Calculated properties

compound; space group; system; method; result; observed
Tl2CrTiCl6; C2/m; -; DFT (r2SCAN); E_f -1.46 eV/atom; -
Cr2SeCl8; C2/m; double counting: following, kelvin: 600; PBEsol+DMFT at 600 K; "share of the density of states projected onto magnetic ions at the poorer gap edge in dynamical mean-field theory (0 if there is no gap or a wide band sets it) 50 %; mean persistent Cr moment (DMFT) 3.0 μB"; -
FeC7Br2; P2/m; -; r2SCAN+rVV10; volume per atom 18.5 Å³/atom; -
Cs2Zn3N2S; R-3m; -; DFT (r2SCAN); magnetization M 0.00 μB/atom; -
Tl6InAs3; P-1; treated as non-magnetic; r2SCAN+rVV10; bulk modulus K 29 GPa; -
YGe2; I4_1/amd; -; DFT (r2SCAN); magnetization M 0.00 μB/atom; -
YIr2B2; Fddd; -; DFT (r2SCAN); bulk modulus K 210 GPa; -
cesium iodide; P-6m2; -; DFT-PBE; E_f -1.41 eV/atom; CsI (B2, Pm-3m): formation enthalpy = -346.6 kJ/mol (298.15 K)
Zr3Te4Cl4; P3m1; -; r2SCAN+D4; magnetization M 0.00 μB/atom; -
Mn2FeBe3; R-3m; -; DFT (r2SCAN); "maximum local magnetic moment 3.33 μB; Js 0.00 T; absolute DOS spin polarization at EF 0.0 %; magnetic energy difference ΔE = E_other − EFM (lowest-energy other order) -73 meV per magnetic atom"; -
cesium strontium iodide; Cmcm; -; DFT (r2SCAN); "crystal density 4.11 g/cm^3; energy relative to competing phases -18 meV atom⁻¹; cohesive energy of the solid 3.17 eV/atom"; CsSrI3 (Cmcm): density = 4.25 g/cm³ (single crystal, Eu-doped)
CuInGeSe4; I-4; -; hybrid DFT (HSE06); calculated Eg^dir 1.74 eV; -